DFT results

- NiSi3P4 (space group I-42m): r²SCAN shear modulus 70 GPa, Young's modulus 176 GPa
- Ti3Co2PdSb3 (space group Imm2): r²SCAN shear modulus 65 GPa, Young's modulus 170 GPa
- tetragonal Mo2B (space group I4/mcm): r²SCAN shear modulus 157.1 GPa, Young's modulus 402 GPa
- ZrPbGeTe (space group P4/nmm): r²SCAN shear modulus 18 GPa, Young's modulus 44 GPa
- Lu3Ni2 (space group C2/m): r²SCAN shear modulus 30 GPa, Young's modulus 78 GPa
- KLiBeF4 (space group P63): r²SCAN shear modulus 18.5 GPa, Young's modulus 48 GPa
- Mg2Pd4AlSb (space group P4/mmm): r²SCAN shear modulus 37 GPa, Young's modulus 101 GPa
- Os3As2P4 (space group P2/m): r²SCAN shear modulus 157 GPa, Young's modulus 375 GPa
- MnRu2P (space group Fm-3m): r²SCAN shear modulus 84 GPa, Young's modulus 226 GPa
- YCuSn (space group P63mc): r²SCAN shear modulus 57.7 GPa, Young's modulus 141 GPa
- Tl4YAgTe4 (space group P21/m): r2SCAN+rVV10 shear modulus 10.5 GPa, Young's modulus 27.8 GPa
- Nb2CO (space group R-3m): GGA-PBE shear modulus 96 GPa, Young's modulus 254 GPa
- Pd3Al (space group Pm-3m): r²SCAN shear modulus 55 GPa, Young's modulus 149 GPa
- NaCeTi2O6 (space group Pmc21): GGA-PBE shear modulus 79.9 GPa, Young's modulus 204 GPa
- BiAuTe (space group C2/c): r2SCAN+rVV10 shear modulus 21.9 GPa, Young's modulus 55.6 GPa
- anti-rutile Ti2N: GGA-PBE shear modulus 117.9 GPa, Young's modulus 296 GPa